According to rev-vdW-DF2, MoF5 adsorbed on Si-terminated Mo3Si(110) precovered with 5.2 I per nm² (1.35 nm² cell) (remark: this method missed its lab check on clean surfaces) has an adsorption energy (negative if bound) of -2.19 eV.
At the rev-vdW-DF2 level, Al(N(CH3)2)3 adsorbed on Al/Sc-terminated Al3Sc(111) precovered with 6.9 Cl per nm² (surface cell area 2.03 nm²) (remark: this method missed its lab check on clean surfaces; the layer rearranges into a higher form than its reference, and a lower one may exist) shows an adsorption energy (negative if bound) of -1.15 eV and a change in adsorption energy from the clean surface (positive if weaker) of 0.88 eV.
At the r2SCAN+rVV10//rev-vdW-DF2 level, HI* on Si-terminated RhSi(011) (MnP prototype, b < a < c) at a preadsorbed I coverage of 8.8 nm⁻² (surface cell area 1.58 nm²) (remark: the same calculation in rev-vdW-DF2 missed its lab check on clean surfaces) shows an adsorption energy (negative if bound) of -0.34 eV.
At the r2SCAN+rVV10 level, N₂O adsorbed on the clean Cu(100) surface (intact molecule, surface coverage 0.99 nm^-2) (remark: this method missed its lab check; at best metastable, as a reacted form is lower in r2SCAN+rVV10) shows an adsorption energy (negative if bound) of -0.52 eV.